Computed values

Within r2SCAN on HSE06 geometries, the Mg-Na pair (Mg<sub>Si</sub>–Na<sub>i</sub>) in α-quartz SiO<sub>2</sub> (defect charge 0, electron spin 1/2, point symmetry ~C1) is found to have a net spin on all the Mg atoms of -0.01 electrons, a net spin on all the Na atoms of 0.00 electrons, a net spin on all the O atoms of 1.01 electrons and a net spin on all the Si atoms of 0.00 electrons.